Calculated properties

RPBE on rescaled PBEsol geometries run on TiN in Fm-3m, (7 11 9) surface, unreconstructed, vicinal to N-ended (111), lowest-energy edge termination in PBEsol at midway chemical potentials, whose least coordinated atom is N with 3 neighbours, with 1 fewer N atom per period than the crystal and its terraces would have (remark: not checked against measurements; a single point with large forces left, so relaxing it would change the energy) finished: surface energy (chemical potentials midway between the pure elements' limits) = 2.52 J/m²
one-shot HSE06 on r2SCAN+rVV10 orbitals and geometries run on freestanding ZrO2 membrane with (010) faces and 6 cation layers, derived from the polar oIII polymorph (Pca2_1), polar axis c, with 2 HF taken up on each face per 27 Å² cell (remark: not checked against measurements) finished: surface energy (mean of both faces, relative to the crystal and free HF at 0 K) = -0.82 J/m², energy relative to the bulk monoclinic (P21/c) phase and free HF at 0 K = -167.7 meV per cation
PBEsol on r2SCAN+rVV10 geometries run on unsupported w-GaN(10-10) film (P6_3mc, 6 cation layers), 2×1 cell, bare (remark: not checked against measurements) finished: surface energy (mean of both faces) = 1.77 J/m², energy relative to the bulk wurtzite (P63mc) phase = 304.4 meV per cation, magnitude of the difference between its faces' vacuum levels = 0.00 eV
r2SCAN+rVV10 run on a free-standing (001) film of 5 cation layers cut from tetragonal (P42/nmc) Hf0.5Zr0.5O2, indexed on a 3.6 × 3.6 × 5.2 Å cell, Hf and Zr in alternate planes, bare (remark: not checked against measurements; it may have no barrier to the lower form; only metastable) finished: surface energy (mean of both faces) = 1.69 J/m², energy relative to the bulk monoclinic (P21/c) phase = 636.4 meV per cation, energy above the lowest structure found for this film = 21 meV per cation, magnitude of the difference between its faces' vacuum levels = 0.01 eV